Q: What does r2SCAN+rVV10 give for SnGe3Br8 [R-3m]?
A: The conduction-band effective mass is 0.43 m0.

Task: estimate the r2SCAN result for BaAl2Si2 [Pnma] (remark: metallic, and in good metals electrons carry most of the heat).
Answer: K/G 1.52, speed of longitudinal sound waves 5.77 km/s, transverse elastic wave velocity vt 3.42 km/s, Debye velocity 3.78 km/s, Debye temperature TD 394 K and theoretical minimum κL 0.86 W/(m K)

Q: What does r2SCAN give for Li2Lu3Ge3 [Cmcm, #63]?
A: The net spin moment is 0.11 μB per atom.

Q: What does r2SCAN+rVV10 give for C8H13Cl2N5O4Zn [P-1, #2]?
A: The theoretical Eg^dir is 3.55 eV.

Task: estimate the r2SCAN+U+rVV10 shifted to the HSE06 gap result for Rb2MnHCl6 [I4/mmm, #139].
Answer: n(0) 1.85, ε∞ 3.43, real refractive index (589 nm) 1.96, optical birefringence (λ → ∞) 0.087, refractive-index anisotropy at 589 nm 0.184 and direct-transition absorption onset at α = 1 × 10⁴ cm⁻¹ 2.65 eV

Q: What does r2SCAN give for ZrRhPt6 [P4/mmm, #123]?
A: The Zr 4d partial density of states at the Fermi level per eV per Zr atom is 0.19, the Rh 4d partial density of states at the Fermi level per eV per Rh atom is 1.80 and the Pt 5d partial density of states at the Fermi level per eV per Pt atom is 0.78.

Task: estimate the r2SCAN result for Hf4RhAl [I422].
Answer: density of states at the Fermi level 0.62 per eV per atom

Task: estimate the r2SCAN+rVV10 result for C14H15AlBCl4NO2 [P-1].
Answer: average volume per atom 11.4 A^3/atom

Task: estimate the r2SCAN result for FrAcF4 [P4/mmm].
Answer: in-plane (ab) electron effective mass 0.42 m0 and conduction-band effective mass along c 0.68 m0

Q: What does r2SCAN give for antifluorite Na2S?
A: The band gap pressure coefficient is 114 meV/GPa, the theoretical bandgap volume deformation potential αV is -3.52 eV, the theoretical dE_g^dir/d ln V is -3.52 eV and the hydrostatic bulk modulus is 30.9 GPa.
Measurements on it find a bulk modulus of 49.4 GPa (antifluorite, isothermal, literature value used as model input).

Task: estimate the r2SCAN+rVV10 shifted to the HSE06 gap result for Cs3Bi2PuTe6 [C2/m].
Answer: n(0) 2.69, ε∞ 7.24, real refractive index (589 nm) 2.97, optical birefringence (λ → ∞) 0.217, refractive-index anisotropy at 589 nm 0.336 and direct-transition absorption onset at α = 1 × 10⁴ cm⁻¹ 2.38 eV

Task: estimate the GW (G₀W₀@r2SCAN) result for Cs3ZnH5 [I4/mcm, #140].
Answer: theoretical energy band gap 5.04 eV

Q: What does r2SCAN+U shifted to the HSE06 gap give for K3PbMn2F9 [P-3m1, #164]?
A: The n(0) is 1.53, the ε∞ is 2.34, the real refractive index (589 nm) is 1.55, the optical birefringence (λ → ∞) is 0.014, the refractive-index anisotropy at 589 nm is 0.012 and the Vd is 37.

Q: What does r2SCAN give for Ba2Zn3Ga4Al [P-4m2, #115]?
A: The 400–700 nm absorption cross section per volume of a sphere in water in the small-particle limit is 14 μm²/μm³ and the 700–1350 nm absorption cross section per volume of a sphere in water in the small-particle limit is 7.0 μm²/μm³.

Task: estimate the r2SCAN result for Y8PtGa2 [C2/m, #12].
Answer: single-crystal elastic constant C44 43.0 GPa, single-crystal elastic constant C55 17.9 GPa, single-crystal elastic constant C66 40.0 GPa, single-crystal elastic constant C15 4.1 GPa, single-crystal elastic constant C25 -2.8 GPa and single-crystal elastic constant C35 -7.0 GPa

Q: What does r2SCAN give for La2NiPt3Al4 [P-4m2]?
A: The average volume per atom is 19.1 A^3/atom.